Ba4GaI2Br [P2/m] by r2SCAN+rVV10 -> electrons per atom (filled shells, Ba 5p) 6.0, band centre from the Fermi level (filled shells, Ba 5p) -14.66 eV, electrons per atom (filled shells, Ga 4s) 1.7, band centre from the Fermi level (filled shells, Ga 4s) -5.21 eV, electrons per atom (filled shells, Ga 4p) 3.6, band centre from the Fermi level (filled shells, Ga 4p) -0.54 eV
La2YSb3 [Immm] by r2SCAN+rVV10 -> electrons per atom (filled shells, La 5d) 2.0, electrons per atom (filled shells, La 4f) 0.2, band centre from the Fermi level (filled shells, La 4f) -1.26 eV, electrons per atom (filled shells, Y 4d) 1.9, electrons per atom (filled shells, Sb 5s) 1.5, band centre from the Fermi level (filled shells, Sb 5s) -8.64 eV
ordered Hf0.5Zr0.5ZnGa [P-3m1] by r2SCAN -> electrons per atom (filled shells, Ga 4s) 1.2, band centre from the Fermi level (filled shells, Ga 4s) -7.38 eV, electrons per atom (filled shells, Ga 4p) 2.9, band centre from the Fermi level (filled shells, Ga 4p) -3.12 eV
RbTlWCl6 [P-31c] by r2SCAN+U+rVV10 -> electrons per atom (filled shells, Rb 4p) 6.0, band centre from the valence band top (filled shells, Rb 4p) -9.57 eV, electrons per atom (filled shells, Tl 6s) 2.0, band centre from the valence band top (filled shells, Tl 6s) -3.63 eV, electrons per atom (filled shells, Tl 6p) 0.7, electrons per atom (filled shells, W 5d) 4.2
V3CrC [C2/m] by r2SCAN -> electrons per atom (filled shells, V 3d) 3.9, band centre from the Fermi level (filled shells, V 3d) -2.12 eV, electrons per atom (filled shells, Cr 3d) 5.2, band centre from the Fermi level (filled shells, Cr 3d) -1.79 eV, electrons per atom (filled shells, C 2p) 3.3, band centre from the Fermi level (filled shells, C 2p) -4.47 eV
Hf8C2O [C2/m] by r2SCAN -> electrons per atom (filled shells, Hf 5d) 2.9, band centre from the Fermi level (filled shells, Hf 5d) -1.84 eV, electrons per atom (filled shells, C 2p) 3.4, band centre from the Fermi level (filled shells, C 2p) -3.24 eV, electrons per atom (filled shells, O 2p) 4.8, band centre from the Fermi level (filled shells, O 2p) -7.36 eV
Pd8AgSn2 [Immm] by r2SCAN -> electrons per atom (filled shells, Sn 5p) 2.5, band centre from the Fermi level (filled shells, Sn 5p) -3.98 eV
BaGa2O4 [Ama2] by r2SCAN -> electrons per atom (filled shells, O 2p) 5.1, band centre from the valence band top (filled shells, O 2p) -1.54 eV
Ba5Ga2Sn [I4/mcm] by r2SCAN -> electrons per atom (filled shells, Ba 5p) 6.0, band centre from the Fermi level (filled shells, Ba 5p) -14.29 eV, electrons per atom (filled shells, Ga 4s) 1.5, band centre from the Fermi level (filled shells, Ga 4s) -5.57 eV, electrons per atom (filled shells, Ga 4p) 3.1, band centre from the Fermi level (filled shells, Ga 4p) -1.09 eV
Ca2(O2)Br3 [C2/m] by r2SCAN+rVV10 -> electrons per atom (filled shells, O 2p) 4.2, band centre from the valence band top (filled shells, O 2p) -3.90 eV, electrons per atom (filled shells, Br 4p) 5.7, band centre from the valence band top (filled shells, Br 4p) -1.58 eV
La4RhPtBr2 [P2/m] by r2SCAN+rVV10 -> electrons per atom (filled shells, Pt 5d) 8.8, band centre from the Fermi level (filled shells, Pt 5d) -4.13 eV, electrons per atom (filled shells, Br 4p) 5.4, band centre from the Fermi level (filled shells, Br 4p) -5.92 eV
C10H6N8 [P21/c] by r2SCAN+rVV10 -> electrons per atom (filled shells, C 2p) 2.5, band centre from the valence band top (filled shells, C 2p) -5.67 eV, electrons per atom (filled shells, H 1s) 0.7, band centre from the valence band top (filled shells, H 1s) -6.20 eV, electrons per atom (filled shells, N 2p) 3.4, band centre from the valence band top (filled shells, N 2p) -4.34 eV
Cu2TeBr [P4mm] by r2SCAN+rVV10 -> electrons per atom (filled shells, Br 4p) 5.5, band centre from the Fermi level (filled shells, Br 4p) -4.35 eV
BaRh3GeB [Cmcm] by r2SCAN -> electrons per atom (filled shells, Ba 5p) 5.9, band centre from the Fermi level (filled shells, Ba 5p) -12.65 eV, electrons per atom (filled shells, Rh 4d) 8.5, band centre from the Fermi level (filled shells, Rh 4d) -2.25 eV, electrons per atom (filled shells, Ge 4s) 1.5, band centre from the Fermi level (filled shells, Ge 4s) -8.76 eV
Pd2Pt3Ga2 [C2/m] by r2SCAN -> electrons per atom (filled shells, Ga 4p) 2.1, band centre from the Fermi level (filled shells, Ga 4p) -4.38 eV
Sc3Cu3GeSi2 [P-62m] by r2SCAN -> electrons per atom (filled shells, Ge 4p) 3.6, band centre from the Fermi level (filled shells, Ge 4p) -3.19 eV, electrons per atom (filled shells, Si 3p) 3.5, band centre from the Fermi level (filled shells, Si 3p) -2.96 eV